First-principles data

Compound & Case & Theory & Remark & Electron affinity [eV] \\
\hline
AsSbSe$_{2}$Te & nanosheet & PBE+D3 & doubtful & 4.4 \\
ordered GaTe$_{0.5}$Se$_{0.5}$ & nanosheet, 2L, parallel, top-layer Te over bottom-layer Se & LDA & doubtful & 4.8 \\
WSSe & nanosheet & PBE+D3(BJ) & doubtful & 3.2 \\
AlInCdS$_{4}$ & nanosheet, double layer, interlayer rotation 180°, S–S eclipsed across the interface & HSE06@PBE & doubtful & 3.9 \\
InGaSeTe & sheet, two layers, parallel, Se over Te & PBE+D3(BJ) & doubtful & 3.7 \\
WSTe & sheet & HSE06 & doubtful & 2.9 \\
dibismuth tritelluride & nanosheet & rev-vdW-DF2 & - & 4.5 \\
dibismuth triselenide & nanosheet, double layer, interlayer rotation 180°, Se–Se eclipsed across the interface & PBE+D3(BJ) & - & 5.0 \\
BiSbSe$_{2}$Te & nanosheet & revPBE+D3(BJ) & - & 4.4 \\
molybdenum(IV) telluride & nanosheet, double layer, interlayer rotation 180°, Te–Te eclipsed across the interface & rev-vdW-DF2 & - & 4.0 \\
stannic selenide & nanosheet, 2L, parallel, top-layer Se over bottom-layer Sn & PBE+D3 & - & 5.2 \\
PtSSe & nanosheet & PBE+D3(BJ) & doubtful & 4.8 \\
cadmium diiodide & nanosheet, parallel-stacked bilayer with I directly above non-interfacial I & r²SCAN & - & 3.8 \\
WSe2 & sheet, two layers, turned 180°, Se over Se & LDA & - & 3.9 \\
Sb$_{2}$SeTe$_{2}$ & nanosheet & PBE+D3 & doubtful & 4.6 \\
SbGaSe2S & sheet, two layers, parallel, Se over Se & r2SCAN+rVV10 & doubtful & 4.8 \\
stannic sulfide & nanosheet, parallel-stacked bilayer with S directly above non-interfacial S & HSE06+D3(BJ) & - & 5.0 \\
SnSSe & nanosheet, double layer, interlayer rotation 180°, S–S eclipsed across the interface & r2SCAN+D3(BJ) & doubtful & 5.1 \\
GeBrI & nanosheet, 2L, parallel, top-layer I over bottom-layer Ge & LDA & doubtful & 4.9 \\
BiSbS3 & sheet, two layers, parallel, S over S & LDA & - & 5.4 \\
gallium monotelluride & nanosheet & HSEsol & - & 3.6 \\
MgI2 & sheet, two layers, parallel, I over a deeper I & HSE06 & - & 2.5 \\
lead monoselenide & nanosheet, 2L, parallel, top-layer Pb over bottom-layer Se & HSE06 & doubtful & 5.8 \\
ScSbTe$_{3}$ & nanosheet, 2L, parallel, top-layer Te over bottom-layer Sb & LDA & doubtful & 3.5 \\